{"formula": "TiMoWSnS₈", "sg": "P1̄", "xc": "DFT (LDA)", "remark": "doubtful: it includes the strain energy of another functional's geometry", "TiMo₂SnS₈–TiW₂SnS₈ mixing energy (C2/m endmembers as reference) [meV/atom]": -1.148}